First-principles data

With finite-field PBEsol, we obtain for those unreacted Ge-H bonds that were held in place (4 per cell) around the step S-H* + SiMe3(NMe2) → S-SiMe3* + HNMe2 on Ge(100)-2×1 saturated with one SH and one H per dimer (SH groups aligned on one side of the row) (computational cell 1.3 nm² in area) (remark: not checked against measurements; the product may have lower forms; each bond is taken as a local mode) a total stretching-mode intensity I$_{IR}$ after the reaction step (surface-normal field) of 36 km/mol. With finite-field PBEsol, we obtain for those unreacted O-H bonds that were held in place (5 per cell) around the step O-H* + SiH3(NiPr2) → O-SiH3* + HNiPr2 on amorphous InGaZnO$_{4}$ with 6.9 OH/nm² (computational cell 1.2 nm² in area) (remark: not checked against measurements; one small patch, and a learned potential made the glass; the product may have lower forms; each bond is taken as a local mode) a total stretching-mode intensity I$_{IR}$ after the reaction step (surface-normal field) of 61 km/mol. With finite-field PBEsol, we obtain for those unreacted Si-H bonds that were held in place (6 per cell) around the step SiCl4(g) → SiCl3* + Cl* (at two bonded surface atoms (bare Si and bare Si)) on Si(110) with adsorbed H covering the rest of the surface (computational cell 1.3 nm² in area) (remark: not checked against measurements; the product may have lower forms; each bond is taken as a local mode) a total stretching-mode intensity I$_{IR}$ after the reaction step (surface-normal field) of 23 km/mol. Calculations on those unreacted N-H bonds that were held in place (14 per cell) around the step N-H* + N-Hf(NH2)3* → (N)2Hf(NH2)2* + NH3 (earlier: HfCl4 binds at N-H and loses Cl as HCl, then NH3 replaces the grafted group's Cl with NH2, releasing HCl (three times)) on NH$_{2}$/NH-terminated β-Si$_{3}$N$_{4}$(0001) (6.0 NH$_{2}$ nm⁻², 6.0 NH nm⁻²) (computational cell 1.5 nm² in area) with finite-field PBEsol (remark: not checked against measurements; each bond is taken as a local mode) yield a pre-reaction IR intensity summed over their stretching modes, with the field perpendicular to the surface of 99 km/mol.